We ran PET-MAD-S 1.6 (machine-learned potential) on a sheet of Pt4TeS3Se4 and found that its formation enthalpy is -0.43 eV/atom.